Simulation summary

| crystal | system | functional | remark | result |
|---|---|---|---|---|
| F-doped silicon oxide (SiOF) with 7 at.% F (amorphous Si36F8O68 model) | one H2 molecule | PBE0-D3(BJ) on r2SCAN+rVV10 geometries | not checked against measurements; the glass is a bond-switching model | solution energy at the most stable site (relative to the free gas, negative if bound, median of 5 cells) -0.14 eV |
| BSG oxide with a 4:15 B-to-Si atomic ratio (simulation cell Si30B8O72) | one H2 molecule | r2SCAN on r2SCAN+rVV10 geometries | not checked against measurements; the glass is a bond-switching model | solution energy at the most stable site (relative to the free gas, negative if bound, median of 5 cells) -0.04 eV |
| phosphorus-doped oxide (PSG) with 1 P per 8 Si (Si32P4O74 cell) | one Kr atom | r2SCAN+rVV10 | not checked against measurements; the glass is a bond-switching model | solution energy at the most stable site (relative to the free gas, negative if bound, median of 5 cells) -0.26 eV; solution energy E_sol including ZPE at the lowest-energy site (vs. the free gas, negative = bound, median of 5 cells) -0.25 eV |
| SiOCN glass (H atomic fraction 11%, model stoichiometry Si40O40N18C10H14) | one CO2 molecule | r2SCAN+rVV10 | not checked against measurements; the glass is a bond-switching model; for the intact gas, which may also react with the glass | solution energy at the most stable site (relative to the free gas, negative if bound, median of 5 cells) -0.54 eV; solution energy E_sol including ZPE at the lowest-energy site (vs. the free gas, negative = bound, median of 5 cells) -0.51 eV |
| glassy SiO2 of low density | one H2 molecule | rev-vdW-DF2 on r2SCAN+rVV10 geometries | not checked against measurements; the glass is a bond-switching model | solution energy at the most stable site (relative to the free gas, negative if bound, median of 5 cells) -0.12 eV |
| a-C:H with 36 at.% H (modeled as C96H54) | one CH4 molecule | PBE0-D3(BJ) on r2SCAN+rVV10 geometries | not checked against measurements; the glass is a bond-switching model | solution energy at the most stable site (relative to the free gas, negative if bound, median of 5 cells) -0.29 eV |
| low-k organosilicate glass (SiCOH) with a 1:1 CH3:Si ratio (Si22C22O33H66 supercell) | one CO2 molecule | rev-vdW-DF2 on r2SCAN+rVV10 geometries | not checked against measurements; the glass is a bond-switching model | solution energy at the most stable site (relative to the free gas, negative if bound, median of 5 cells) -0.30 eV |
| Al2O3 in the amorphous state | one H2 molecule | PBE0-D3(BJ) on r2SCAN+rVV10 geometries | not checked against measurements; a learned potential made the glass | solution energy at the most stable site (relative to the free gas, negative if bound, median of 5 cells) 0.03 eV |
| Si4O5N2 in the amorphous state | one HF molecule | PBE0-D3(BJ) on r2SCAN+rVV10 geometries | not checked against measurements; a learned potential made the glass; for the intact gas, which may also react with the glass | solution energy at the most stable site (relative to the free gas, negative if bound, median of 5 cells) -0.48 eV |
| MgSiO3 in the amorphous state | one H2 molecule | r2SCAN+rVV10 | not checked against measurements; a learned potential made the glass | solution energy at the most stable site (relative to the free gas, negative if bound, median of 5 cells) -0.14 eV; solution energy E_sol including ZPE at the lowest-energy site (vs. the free gas, negative = bound, median of 5 cells) 0.00 eV |
| HfSiO4 in the amorphous state | one Ne atom | PBE0-D3(BJ) on r2SCAN+rVV10 geometries | not checked against measurements; a learned potential made the glass | solution energy at the most stable site (relative to the free gas, negative if bound, median of 5 cells) -0.11 eV |
| BPSG (Si28B6P4O75 model, Si:B:P = 14:3:2) | one Cl2 molecule | r2SCAN on r2SCAN+rVV10 geometries | not checked against measurements; the glass is a bond-switching model | solution energy at the most stable site (relative to the free gas, negative if bound, median of 5 cells) -0.02 eV |